First-principles data

(11-20) trigonal NaTb(SO<sub>4</sub>)<sub>2</sub>·H<sub>2</sub>O surface (No. 152), 2 O (out of 3 O) termination above O<sub>2</sub>H<sub>2</sub> and NaS<sub>2</sub>O<sub>4</sub>, from the bulk band edges by HSE06 (remark: 4f levels left out) -> IP 8.8 eV
orthorhombic TiLa<sub>2</sub>O<sub>5</sub> (No. 62), native O interstitial (O<sub>i</sub>) by r2SCAN with HSE06 band edges (remark: further charges may be stable) -> transition level ε(0/−2) measured from the VBM 1.94 eV, transition level ε(0/−2) measured down from the CBM 3.18 eV
tetragonal CoNa5O2S (#123), (100)-oriented surface, Na2S-terminated, with Na3CoO2 beneath and, on the other side, Na3CoO2-terminated, with Na2S beneath by r2SCAN -> average surface energy 0.41 J/m2, position of filled surface states above the valence band edge 0.18 eV, depth of empty surface states below the conduction band minimum 0.18 eV, tensile surface stress averaged over both faces and all in-plane directions 0.3 N/m
BiSb3Te6 (Cm), F on Te's site, site 2a at 0.41 0 0.8, in the growth that favours it most by r2SCAN+rVV10 with HSE06 band edges (remark: further charges may be stable) -> defect formation enthalpy with the Fermi energy at midgap 1.38 eV
SnGe3O8 (Immm), (011) surface, ending in 2 O over SnGe, from the bulk band edges by r2SCAN -> CBM depth below vacuum 6.2 eV
rhombohedral Cd<sub>4</sub>SeS<sub>3</sub> (No. 160), Nd-on-Cd substitution (Nd<sub>Cd</sub>), Wyck. 3a, frac. coords. 0 0 0.5 by HSE06 (remark: 4f levels left out) -> transition level ε(+1/0) measured from the VBM 1.69 eV, transition level ε(+1/0) measured down from the CBM 0.02 eV
Ag2GaAlSe4 (I-4), Ga on Ag's site, site 2a at 0 0 0 by HSE06 (remark: further charges may be stable) -> transition level ε(+2/+1) measured from the VBM 1.14 eV, transition level ε(+2/+1) measured down from the CBM 0.75 eV, transition level ε(+1/0) measured from the VBM 1.20 eV, transition level ε(+1/0) measured down from the CBM 0.68 eV
La2CuAuAl6 (P4mm), (001) surface, ending in La over Al by r2SCAN -> vacuum work function 2.5 eV
ScAlO3 perovskite (Pnma), interstitial O by r2SCAN with HSE06 band edges (remark: further charges may be stable) -> zero-phonon line energy E<sub>ZPL</sub> for capture of an electron by the defect with charge -1 3.46 eV, E<sub>rel</sub> (e⁻ capture at q = -1) 1.83 eV, mean phonon energy ħω for electron capture at q = -1 76 meV, HR factor S, lower limit (e⁻ capture, charge state -1) 24.0, configuration-coordinate crossing-point barrier for electron capture by the -1 charge state 0.36 eV, peak photon energy emitted if electron capture by the -1 charge state is radiative 1.62 eV
monoclinic InLaGeS<sub>4</sub> (No. 4), interstitial H atom (H<sub>i</sub>), at the chemical potential limit most favorable to the defect by r2SCAN+rVV10 with HSE06 band edges -> defect formation enthalpy with the Fermi energy at midgap 1.38 eV
Mg2HgCdSe4 (I-42m), Cd on Hg's site, in the growth that favours it most by r2SCAN+rVV10 with HSE06 band edges -> formation energy E<sub>f</sub> of the defect with charge +2 for a Fermi level at the top of the valence band 0.78 eV, formation energy E<sub>f</sub> of the defect with charge 0 for a Fermi level at the top of the valence band -0.09 eV
Ca2Pt3O8 (R-3m), Pt vacancy, in equilibrium with the phases into which the crystal would decompose by r2SCAN with HSE06 band edges -> formation energy E<sub>f</sub> of the defect with charge 0 for a Fermi level at the top of the valence band 5.28 eV, formation energy E<sub>f</sub> of the defect with charge -4 for a Fermi level at the top of the valence band 12.12 eV
TiTa2O6 (P42/mnm) by r2SCAN -> formation enthalpy -3.0 eV/atom
orthorhombic ZrRhNaO<sub>4</sub> (No. 74), Rh antisite on the Na site (Rh<sub>Na</sub>), at the chemical potential limit most favorable to the defect by r2SCAN with HSE06 band edges (remark: further charges may be stable) -> defect formation enthalpy with the Fermi energy at midgap 2.05 eV
(110) triclinic C<sub>20</sub>H<sub>32</sub>CdN<sub>4</sub>O<sub>6</sub>S<sub>2</sub> surface (No. 2), OH<sub>2</sub> termination above OH<sub>2</sub> and CH, from the bulk band edges by r2SCAN+rVV10 -> CBM depth below vacuum 2.9 eV
β-GaS (P63/mmc), N on S's site, in the growth that favours it most by r2SCAN+rVV10 with HSE06 band edges -> formation energy E<sub>f</sub> of the defect with charge 0 for a Fermi level at the top of the valence band 2.10 eV, formation energy E<sub>f</sub> of the defect with charge -1 for a Fermi level at the top of the valence band 2.72 eV
Sr2AlGeP (P21/m), Ge on P's site by DD-RSH-CAM -> transition level ε(0/−1) measured from the VBM 0.51 eV, transition level ε(0/−1) measured down from the CBM 0.15 eV
triclinic Cu<sub>3</sub>Ag<sub>3</sub>P<sub>2</sub>S<sub>8</sub> (No. 1), native Cu interstitial (Cu<sub>i</sub>) by HSE06 -> transition level ε(+1/−1) measured from the VBM 1.79 eV, transition level ε(+1/−1) measured down from the CBM 0.55 eV
(0001) trigonal Sn<sub>2</sub>Ag<sub>2</sub>ScY surface (No. 156), half a plane of Y termination above Sn and, on the other side, half a plane of Y termination above Ag by r2SCAN -> average surface energy 1.33 J/m2, tensile surface stress averaged over both faces and all in-plane directions -0.6 N/m
(010) monoclinic NbFeO<sub>4</sub> surface (No. 12), NbFeO4 termination above NbFeO4 by r2SCAN+U -> γ<sub>surf</sub> 0.9 J/m2
monoclinic NbMg<sub>2</sub>N<sub>3</sub> (No. 15), Li-on-Mg substitution (Li<sub>Mg</sub>) by HSE06 -> transition level ε(0/−1) measured from the VBM 0.02 eV, transition level ε(0/−1) measured down from the CBM 2.29 eV
ErRhSn (P-62m), (10-10) surface, ending in half a plane of ErRhSn over Sn by r2SCAN -> vacuum work function 3.9 eV
(201) orthorhombic V<sub>3</sub>CaO<sub>7</sub> surface (No. 62), O (out of VO) termination above O, CaO<sub>2</sub>, CaVO<sub>2</sub>, V (out of VO) and 2 O, from the bulk band edges by r2SCAN+U -> IP 5.6 eV
monoclinic Bi<sub>2</sub>Se<sub>3</sub>O<sub>9</sub> (No. 14), Zr-on-Bi substitution (Zr<sub>Bi</sub>), at (0.33, 0.13, 0.69), Wyckoff 4e, for the growth condition that minimizes the defect's E<sub>f</sub> by r2SCAN with HSE06 band edges (remark: further charges may be stable) -> defect formation enthalpy with the Fermi energy at midgap 1.11 eV